DFT results

| compound | case | functional | remark | reactive adsorption energy E_ads vs. gas-phase adsorbate (more negative = stronger binding) [eV] |
|---|---|---|---|---|
| octafluorocyclobutane adsorbed on bare Si(100), with buckled dimers (p(2×2)) | coverage 0.85 per nm², reacted: split into C4F6 (unbound) and 2 × F (on Si), 2 C-F bonds opened | r2SCAN+rVV10 | this method missed its lab check; other products may be lower | -4.39 |